| compound | case | theory | remark | result |
|---|---|---|---|---|
| InGaZnO$_4$ (amorphous, low density, 5.24 g/cm³) | In atom (neighbours O at 2.10, 2.11, 2.12, 2.18 and 2.37 Å; nearest metal Zn at 3.05 Å; 5.3 Å from the defect) at an O vacancy (charge +1; the missing O was bonded to 3 In and 1 Zn; nearest metals In at 1.6 Å, In at 2.0 Å, In at 2.8 Å, Zn at 2.8 Å and Zn at 3.3 Å) | HSE06 on r2SCAN geometries | a learned potential made the glass; this form is never the stable one in HSE06 | s-projected atomic spin population (PAW sphere) 0.002 electrons; α minus β p-electron population in the atom's PAW sphere 0.003 electrons; d-orbital spin population in the atom's PAW sphere 0.001 electrons |
| amorphous In-Ga-Zn oxide (In:Ga:Zn = 1:2:1) | Ga atom (neighbours O at 1.87, 1.94, 2.00, 2.00 and 2.03 Å; nearest metal Ga at 2.95 Å; 1.85 Å from the defect) at an O vacancy (charge +1; the missing O was bonded to 3 Ga; nearest metals Ga at 1.8 Å, Ga at 1.9 Å, Ga at 2.1 Å, Zn at 2.7 Å and Ga at 3.6 Å) | DFT-r2SCAN | a learned potential made the glass; this form is never the stable one in HSE06 | s-projected atomic spin population (PAW sphere) 0.003 electrons; α minus β p-electron population in the atom's PAW sphere 0.009 electrons; d-orbital spin population in the atom's PAW sphere 0.009 electrons |
| amorphous In-Ga-Zn oxide (In:Ga:Zn = 3:1:1) | Zn atom (neighbours O at 2.03, 2.03, 2.04 and 2.09 Å; nearest metal Zn at 3.14 Å; 4.59 Å from the defect) at an O vacancy (charge +1; the missing O was bonded to 2 In and 1 Ga; nearest metals Ga at 1.8 Å, In at 2.0 Å, In at 2.9 Å, In at 3.3 Å and Zn at 3.3 Å) | HSE06 on r2SCAN geometries | a learned potential made the glass; this form is never the stable one in HSE06 | s-projected atomic spin population (PAW sphere) 0.009 electrons; α minus β p-electron population in the atom's PAW sphere 0.006 electrons; d-orbital spin population in the atom's PAW sphere 0.002 electrons |
| amorphous Ga-Zn mixed oxide with a molar Ga-to-Zn ratio of 1:1 | Zn atom (neighbours O at 1.96, 1.97, 1.98 and 2.01 Å; nearest metal Zn at 2.75 Å; 4.77 Å from the defect) at an O vacancy (charge +1; the missing O was bonded to 2 Ga and 2 Zn; nearest metals Ga at 1.8 Å, Ga at 1.8 Å, Zn at 2.3 Å, Zn at 2.4 Å and Zn at 3.5 Å) | HSE06 on r2SCAN geometries | a learned potential made the glass; this form is never the stable one in HSE06 | s-projected atomic spin population (PAW sphere) 0.003 electrons; α minus β p-electron population in the atom's PAW sphere 0.002 electrons; d-orbital spin population in the atom's PAW sphere 0.001 electrons |
| amorphous In-Zn oxide (In:Zn = 1:3) | O atom (neighbours In at 2.11 Å (which has 5 O), Zn at 2.12 Å (4 O), In at 2.17 Å (5 O), In at 2.20 Å (6 O); 2.89 Å from the defect) at an O vacancy (charge +1; the missing O was bonded to 2 In and 2 Zn; nearest metals In at 2.0 Å, Zn at 2.4 Å, In at 2.5 Å, Zn at 2.7 Å and Zn at 2.8 Å) | HSE06 on r2SCAN geometries | a learned potential made the glass; it may ionize in a larger cell; this form is never the stable one in HSE06 | s-projected atomic spin population (PAW sphere) 0.008 electrons; α minus β p-electron population in the atom's PAW sphere 0.052 electrons |
| amorphous In-Ga-Zn-O (In:Ga:Zn = 5:1:3) | Zn atom (neighbours O at 1.96, 1.96 and 2.01 Å; nearest metal Zn at 2.65 Å; 1.84 Å from the defect) with the most spin in its sphere at an O vacancy (charge +1; the missing O was bonded to 3 In and 1 Zn; nearest metals Zn at 1.8 Å, In at 2.1 Å, In at 2.2 Å, In at 2.8 Å and Zn at 3.0 Å) | HSE06 on r2SCAN geometries | a learned potential made the glass; it may ionize in a larger cell; this form is never the stable one in HSE06 | s-projected atomic spin population (PAW sphere) 0.057 electrons; α minus β p-electron population in the atom's PAW sphere 0.042 electrons; d-orbital spin population in the atom's PAW sphere 0.003 electrons |
| amorphous In-Ga-Zn-O (In:Ga:Zn = 1:3:6) | O atom (neighbours Ga at 1.82 Å (which has 4 O), Ga at 1.86 Å (3 O), Zn at 1.99 Å (4 O); 2.97 Å from the defect) at an O vacancy holding one H (charge 0; as H on metal; the missing O was bonded to 1 In, 2 Ga and 1 Zn; nearest metals Ga at 1.7 Å, Ga at 1.9 Å, Zn at 1.9 Å, In at 2.6 Å and Ga at 3.2 Å) | LAK on r2SCAN geometries | a learned potential made the glass; this form is never the stable one in HSE06 | s-projected atomic spin population (PAW sphere) 0.005 electrons; α minus β p-electron population in the atom's PAW sphere 0.073 electrons |
| amorphous In-Ga-Zn oxide (In:Ga:Zn = 1:1:2) | O atom (neighbours Ga at 1.86 Å (which has 4 O), Zn at 1.96 Å (4 O), In at 2.15 Å (3 O); 4.35 Å from the defect) at an O vacancy holding one H (charge 0; as H on metal; the missing O was bonded to 1 In, 1 Ga and 2 Zn; nearest metals Ga at 1.8 Å, Zn at 2.3 Å, In at 2.5 Å, Zn at 2.5 Å and Ga at 3.4 Å) | LAK on r2SCAN geometries | a learned potential made the glass; this form is never the stable one in HSE06 | s-projected atomic spin population (PAW sphere) 0.005 electrons; α minus β p-electron population in the atom's PAW sphere 0.062 electrons |
| amorphous Ga-Zn mixed oxide with a molar Ga-to-Zn ratio of 1:2 | Zn atom (neighbours O at 1.93, 1.96, 2.03 and 2.17 Å; nearest metal Zn at 3.02 Å; 4.6 Å from the defect) at an O vacancy (charge +1; the missing O was bonded to 4 Zn; nearest metals Zn at 1.8 Å, Zn at 2.0 Å, Zn at 2.1 Å, Ga at 2.9 Å and Zn at 3.0 Å) | HSE06 on r2SCAN geometries | a learned potential made the glass; this form is never the stable one in HSE06 | s-projected atomic spin population (PAW sphere) 0.003 electrons; α minus β p-electron population in the atom's PAW sphere 0.002 electrons; d-orbital spin population in the atom's PAW sphere 0.001 electrons |
| amorphous In-Ga-Zn-O (In:Ga:Zn = 1:3:2) | O atom (neighbours Ga at 1.89 Å (which has 5 O), Ga at 1.92 Å (3 O), Zn at 1.96 Å (4 O), Zn at 2.25 Å (5 O); 3.26 Å from the defect) at an O vacancy holding one H (charge 0; as H on metal; the missing O was bonded to 2 Ga and 1 Zn; nearest metals Ga at 1.7 Å, Ga at 1.8 Å, Zn at 2.0 Å, Ga at 3.5 Å and Zn at 3.6 Å) | HSE06 on r2SCAN geometries | a learned potential made the glass; this form is never the stable one in HSE06 | s-projected atomic spin population (PAW sphere) 0.005 electrons; α minus β p-electron population in the atom's PAW sphere 0.043 electrons |
| amorphous In-Ga-Zn-O (In:Ga:Zn = 2:1:1) | In atom (neighbours O at 2.10, 2.24, 2.26, 2.27, 2.31 and 2.35 Å; nearest metal Ga at 3.10 Å; 4.53 Å from the defect) at an O vacancy (charge +1; the missing O was bonded to 2 In and 1 Ga; nearest metals In at 2.0 Å, In at 2.1 Å, Ga at 2.8 Å, Zn at 3.7 Å and Ga at 3.8 Å) | LAK on r2SCAN geometries | a learned potential made the glass; this form is never the stable one in HSE06 | s-projected atomic spin population (PAW sphere) 0.001 electrons; α minus β p-electron population in the atom's PAW sphere -0.001 electrons; d-orbital spin population in the atom's PAW sphere 0.000 electrons |
| amorphous Ga-Zn mixed oxide with a molar Ga-to-Zn ratio of 1:5 | Zn atom (neighbours O at 1.94, 1.96 and 1.98 Å; nearest metal Ga at 2.80 Å; 1.84 Å from the defect) at an O vacancy (charge +1; the missing O was bonded to 1 Ga and 3 Zn; nearest metals Ga at 1.7 Å, Zn at 1.8 Å, Zn at 2.8 Å, Zn at 2.8 Å and Zn at 3.1 Å) | LAK on r2SCAN geometries | a learned potential made the glass; this form is never the stable one in HSE06 | s-projected atomic spin population (PAW sphere) 0.022 electrons; α minus β p-electron population in the atom's PAW sphere 0.043 electrons; d-orbital spin population in the atom's PAW sphere 0.021 electrons |
| amorphous Ga-Zn mixed oxide with a molar Ga-to-Zn ratio of 5:1 | O atom (neighbours Ga at 1.83 Å (which has 3 O), Ga at 1.87 Å (4 O), Zn at 1.89 Å (4 O); 3.31 Å from the defect) at an O vacancy (charge +1; the missing O was bonded to 3 Ga and 1 Zn; nearest metals Ga at 1.6 Å, Zn at 2.2 Å, Ga at 2.5 Å, Ga at 2.5 Å and Ga at 3.2 Å) | DFT-r2SCAN | a learned potential made the glass; this form is never the stable one in HSE06 | s-projected atomic spin population (PAW sphere) 0.006 electrons; α minus β p-electron population in the atom's PAW sphere 0.054 electrons |
| amorphous In-Ga-Zn oxide (In:Ga:Zn = 5:1:6) | Zn atom (neighbours O at 1.90, 1.98 and 2.00 Å; nearest metal Zn at 2.80 Å; 1.89 Å from the defect) with the most spin in its sphere at an O vacancy holding one H (charge 0; as H on metal; the missing O was bonded to 1 In and 3 Zn; nearest metals Zn at 1.9 Å, Zn at 2.0 Å, In at 2.2 Å, Zn at 2.2 Å and Zn at 3.1 Å) | LAK on r2SCAN geometries | a learned potential made the glass; it may ionize in a larger cell; this form is never the stable one in HSE06 | s-projected atomic spin population (PAW sphere) 0.060 electrons; α minus β p-electron population in the atom's PAW sphere 0.049 electrons; d-orbital spin population in the atom's PAW sphere 0.005 electrons |
| amorphous Ga2O3 | O atom (neighbours Ga at 1.86 Å (which has 4 O), Ga at 1.95 Å (5 O), Ga at 2.15 Å (5 O); 2.62 Å from the defect) at an O vacancy holding one H (charge 0; as H on metal; the missing O was bonded to 3 Ga; nearest metals Ga at 1.2 Å, Ga at 1.8 Å, Ga at 2.5 Å, Ga at 3.1 Å and Ga at 3.2 Å) | DFT-r2SCAN | a learned potential made the glass; this form is never the stable one in HSE06 | s-projected atomic spin population (PAW sphere) 0.006 electrons; α minus β p-electron population in the atom's PAW sphere 0.073 electrons |
| amorphous In-Ga-Zn-O (In:Ga:Zn = 1:4:1) | In atom (neighbours O at 2.09, 2.09, 2.12, 2.21 and 2.30 Å; nearest metal Ga at 3.11 Å; 4.92 Å from the defect) at an O vacancy (charge +1; the missing O was bonded to 3 Ga and 1 Zn; nearest metals Ga at 1.7 Å, Ga at 2.0 Å, Ga at 2.4 Å, Zn at 2.6 Å and Ga at 3.6 Å) | LAK on r2SCAN geometries | a learned potential made the glass; this form is never the stable one in HSE06 | s-projected atomic spin population (PAW sphere) 0.004 electrons; α minus β p-electron population in the atom's PAW sphere 0.002 electrons; d-orbital spin population in the atom's PAW sphere 0.000 electrons |
| amorphous In-Ga-Zn-O (In:Ga:Zn = 3:1:2) | In atom (neighbours O at 2.02, 2.04, 2.05 and 2.08 Å; nearest metal Zn at 3.01 Å; 3.99 Å from the defect) at an O vacancy (charge +1; the missing O was bonded to 1 In, 2 Ga and 1 Zn; nearest metals In at 1.8 Å, Ga at 2.1 Å, Zn at 2.1 Å, Ga at 2.2 Å and In at 3.8 Å) | LAK on r2SCAN geometries | a learned potential made the glass; it may ionize in a larger cell; this form is never the stable one in HSE06 | s-projected atomic spin population (PAW sphere) 0.003 electrons; α minus β p-electron population in the atom's PAW sphere 0.001 electrons; d-orbital spin population in the atom's PAW sphere 0.000 electrons |
| amorphous In-Ga oxide (In:Ga = 1:5) | In atom (neighbours O at 2.07, 2.12, 2.16, 2.26, 2.29 and 2.52 Å; nearest metal Ga at 2.90 Å; 4.47 Å from the defect) at an O vacancy (charge +1; the missing O was bonded to 3 Ga; nearest metals Ga at 1.6 Å, Ga at 1.8 Å, Ga at 2.1 Å, Ga at 3.2 Å and Ga at 3.9 Å) | LAK on r2SCAN geometries | a learned potential made the glass; this form is never the stable one in HSE06 | s-projected atomic spin population (PAW sphere) 0.001 electrons; α minus β p-electron population in the atom's PAW sphere 0.001 electrons; d-orbital spin population in the atom's PAW sphere 0.001 electrons |
| amorphous In-Zn mixed oxide with a molar In-to-Zn ratio of 1:5 | O atom (neighbours Zn at 1.90 Å (which has 3 O), Zn at 1.94 Å (4 O), Zn at 2.00 Å (4 O), In at 2.26 Å (5 O); 2.7 Å from the defect) at an O vacancy holding two H (charge +1; as two H on metals; the missing O was bonded to 4 Zn; nearest metals Zn at 1.8 Å, Zn at 1.9 Å, Zn at 2.3 Å, Zn at 2.4 Å and Zn at 3.1 Å) | LAK on r2SCAN geometries | a learned potential made the glass; the structure isn't a minimum in HSE06; this form is never the stable one in HSE06 | s-projected atomic spin population (PAW sphere) 0.002 electrons; α minus β p-electron population in the atom's PAW sphere 0.065 electrons |
| amorphous In-Ga mixed oxide with a molar In-to-Ga ratio of 1:1 | In atom (neighbours O at 2.12, 2.19, 2.20 and 2.33 Å; nearest metal Ga at 3.12 Å; 1.99 Å from the defect) with the most spin in its sphere at an O vacancy (charge +1; the missing O was bonded to 2 In and 1 Ga; nearest metals In at 2.0 Å, In at 3.0 Å, Ga at 3.1 Å, Ga at 3.2 Å and Ga at 3.3 Å) | HSE06 on r2SCAN geometries | a learned potential made the glass; this form is never the stable one in HSE06 | s-projected atomic spin population (PAW sphere) 0.268 electrons; α minus β p-electron population in the atom's PAW sphere 0.093 electrons; d-orbital spin population in the atom's PAW sphere 0.000 electrons |
| amorphous In-Zn mixed oxide with a molar In-to-Zn ratio of 2:1 | H atom (neighbours Zn at 1.85 Å (which has 4 O), Zn at 1.89 Å (5 O); nearest O at 2.27 and 2.36 Å) with the most spin in its sphere at interstitial H (charge 0; as H on metal; nearest metals Zn at 1.8 Å, Zn at 1.9 Å, Zn at 2.4 Å, In at 2.6 Å and In at 2.9 Å) | DFT-r2SCAN | a learned potential made the glass; the structure isn't a minimum in HSE06; this form is never the stable one in HSE06 | s-projected atomic spin population (PAW sphere) 0.211 electrons |
| amorphous In-Zn mixed oxide with a molar In-to-Zn ratio of 5:1 | Zn atom (neighbours O at 1.93, 1.97, 2.00 and 2.13 Å; nearest metal Zn at 3.00 Å; 4.0 Å from the defect) at interstitial H (charge 0; as H on metal; nearest metals Zn at 1.7 Å, In at 2.1 Å, In at 3.0 Å, In at 3.1 Å and In at 3.2 Å) | DFT-r2SCAN | a learned potential made the glass; the structure isn't a minimum in HSE06; this form is never the stable one in HSE06 | s-projected atomic spin population (PAW sphere) -0.002 electrons; α minus β p-electron population in the atom's PAW sphere 0.004 electrons; d-orbital spin population in the atom's PAW sphere 0.018 electrons |
| amorphous In-Zn mixed oxide with a molar In-to-Zn ratio of 1:1 | H atom (neighbours Zn at 1.71 Å (which has 3 O), Zn at 1.77 Å (4 O); nearest O at 2.44 and 2.63 Å) with the most spin in its sphere at an O vacancy holding two H (charge +1; as two H on metals; the missing O was bonded to 2 In and 1 Zn; nearest metals Zn at 1.8 Å, In at 2.1 Å, In at 2.2 Å, In at 3.2 Å and In at 3.4 Å) | LAK on r2SCAN geometries | a learned potential made the glass; the structure isn't a minimum in HSE06; this form is never the stable one in HSE06 | s-projected atomic spin population (PAW sphere) 0.132 electrons |
| amorphous In-Zn mixed oxide with a molar In-to-Zn ratio of 1:2 | Zn atom (neighbours O at 1.90, 1.96 and 1.99 Å; nearest metal Zn at 2.79 Å; 1.69 Å from the defect) at an O vacancy (charge +1; the missing O was bonded to 1 In and 3 Zn; nearest metals Zn at 1.7 Å, In at 1.8 Å, Zn at 2.2 Å, Zn at 2.7 Å and In at 3.2 Å) | DFT-r2SCAN | a learned potential made the glass; it may ionize in a larger cell; this form is never the stable one in HSE06 | s-projected atomic spin population (PAW sphere) 0.042 electrons; α minus β p-electron population in the atom's PAW sphere 0.041 electrons; d-orbital spin population in the atom's PAW sphere 0.007 electrons |
| amorphous In-Ga mixed oxide with a molar In-to-Ga ratio of 1:2 | O atom (neighbours Ga at 1.94 Å (which has 5 O), In at 2.20 Å (5 O), In at 2.23 Å (6 O); H at 1.81 Å; 1.81 Å from the defect) with the most spin in its sphere at an O vacancy holding two H (charge +1; as two H on metals; the missing O was bonded to 1 In and 2 Ga; nearest metals Ga at 1.8 Å, In at 2.4 Å, In at 3.1 Å, Ga at 3.3 Å and Ga at 3.4 Å) | DFT-r2SCAN | a learned potential made the glass; this form is never the stable one in HSE06 | s-projected atomic spin population (PAW sphere) 0.014 electrons; α minus β p-electron population in the atom's PAW sphere 0.340 electrons |
| amorphous In-Ga-Zn-O (In:Ga:Zn = 4:1:1) | In atom (neighbours O at 2.08, 2.19, 2.20, 2.21 and 2.25 Å; nearest metal Zn at 3.01 Å; 5.06 Å from the defect) at an O vacancy (charge +1; the missing O was bonded to 2 In and 1 Ga; nearest metals In at 1.9 Å, In at 2.0 Å, Ga at 2.8 Å, In at 3.2 Å and In at 4.0 Å) | HSE06 on r2SCAN geometries | a learned potential made the glass; it may ionize in a larger cell; this form is never the stable one in HSE06 | s-projected atomic spin population (PAW sphere) 0.003 electrons; α minus β p-electron population in the atom's PAW sphere 0.001 electrons; d-orbital spin population in the atom's PAW sphere 0.000 electrons |